Calculated properties

CdYCsCl6 (space group P312, trigonal) by r²SCAN+SOC (remark: doubtful) -> hole effective mass (harmonic mean over directions) 5.830 m₀